| Compound | Space group | Method | Result |
|---|---|---|---|
| tetragonal Cu2GeMgSe4 | I-4, no. 82 | r2SCAN+rVV10 | mass per unit volume 5.02 g/cm^3; E_compound − E_competing phases 31 meV per atom; cohesive energy (E_coh) 3.68 eV per atom |
| cubic Cu3Ni | Pm-3m, no. 221 | DFT (r2SCAN) | mass per unit volume 9.30 g/cm^3; E_compound − E_competing phases 32 meV per atom; cohesive energy (E_coh) 4.05 eV per atom; density of states at the Fermi energy 0.47 per eV per atom |
| rhombohedral B6Na2Se3 | R-3c, no. 167 | DFT (r2SCAN) | mass per unit volume 3.25 g/cm^3; E_compound − E_competing phases 105 meV per atom; cohesive energy (E_coh) 4.65 eV per atom |
| orthorhombic AsPdSc | Pnma, no. 62 | r2SCAN+rVV10 | mass per unit volume 7.41 g/cm^3; E_compound − E_competing phases -28 meV per atom; cohesive energy (E_coh) 5.14 eV per atom; density of states at the Fermi energy 0.03 per eV per atom |
| tetragonal InTaV2 | P4/mmm, no. 123 | DFT (r2SCAN) | mass per unit volume 9.64 g/cm^3; E_compound − E_competing phases 21 meV per atom; cohesive energy (E_coh) 5.02 eV per atom; density of states at the Fermi energy 0.45 per eV per atom |
| orthorhombic BCr6 | Cmcm, no. 63 | DFT (r2SCAN) | mass per unit volume 6.45 g/cm^3; E_compound − E_competing phases 125 meV per atom; cohesive energy (E_coh) 3.87 eV per atom; density of states at the Fermi energy 0.22 per eV per atom |
| orthorhombic AgCa2Ni | Cmcm, no. 63 | DFT (r2SCAN) | mass per unit volume 4.20 g/cm^3; E_compound − E_competing phases 82 meV per atom; cohesive energy (E_coh) 3.05 eV per atom; density of states at the Fermi energy 0.63 per eV per atom |
| triclinic F7PdScZn | P-1, no. 2 | DFT (r2SCAN) | mass per unit volume 4.40 g/cm^3; E_compound − E_competing phases 21 meV per atom; cohesive energy (E_coh) 4.46 eV per atom |
| triclinic IrO3Ru | P-1, no. 2 | DFT (r2SCAN) | mass per unit volume 10.29 g/cm^3; E_compound − E_competing phases 75 meV per atom; cohesive energy (E_coh) 5.32 eV per atom; density of states at the Fermi energy 0.37 per eV per atom |
| monoclinic In2O5Si | P2_1/c, no. 14 | DFT (r2SCAN) | mass per unit volume 5.70 g/cm^3; E_compound − E_competing phases 37 meV per atom; cohesive energy (E_coh) 5.23 eV per atom |
| monoclinic La2NbO5 | C2/m, no. 12 | DFT (r2SCAN) | mass per unit volume 6.01 g/cm^3; E_compound − E_competing phases 184 meV per atom; cohesive energy (E_coh) 6.85 eV per atom |
| RbN | C2/m | DFT (r2SCAN) | mass per unit volume 3.24 g/cm^3; E_compound − E_competing phases 79 meV per atom; cohesive energy (E_coh) 2.83 eV per atom |